DFT results

r²SCAN predicts that Bi2GeTeO8 (P-1) has an E_f of -1.38 eV/atom.
HSE gives Hf3NiPt2Sn3 (Imm2) a calculated E_g of 0.79 eV.
r²SCAN gives Tl2Zr3C2 (R-3m) a volumetric mass density of 9.17 g/cm³, an energy relative to competing phases of 86 meV atom⁻¹, a cohesive energy of 5.87 eV/atom and an electronic density of states at the Fermi level N(E_F) of 0.59 per eV per atom.
r²SCAN predicts that Ta2Sn4Hf2O13 (P1) has a shear elastic modulus of 65 GPa and a Young's modulus of elasticity of 163 GPa.
r²SCAN gives InRhNiSc (F-43m) a volumetric mass density of 8.41 g/cm³, an energy relative to competing phases of 57 meV atom⁻¹, a cohesive energy of 4.76 eV/atom and an electronic density of states at the Fermi level N(E_F) of 0.75 per eV per atom.
HSE06 (on a learned potential's structures, which DFT didn't relax again where its forces were small, with any size correction from that potential's own relaxations, and in HSE06's lattice) gives post-perovskite Fe2O3 (Cmcm) a HSE06-calculated migration energy E_m for 3D diffusion of H_i of 1.14 eV.
r2SCAN with the RPA's correction predicts that LiPt2Al (Fm-3m) has a RPA-corrected average energy of a set of vacancies of 1.09 eV.
r2SCAN+U predicts that ordered Ba4.5Ca1.5La2Fe4O15 (P1) (remark: the magnetic order is undecided) has a magnetic moment per atom of 0.37 μB/atom.